Calculated properties

[LAK on r2SCAN geometries] low-density amorphous InGaZnO₄ (4.75 g/cm³), O atom (bonded to 1 In and 2 Ga at 1.83 to 2.18 Å), defect-free, melt-quenched sample 8 (remark: such values missed their lab check; a learned potential made the glass): oxygen-17 quadrupolar coupling C_Q = 5.27 MHz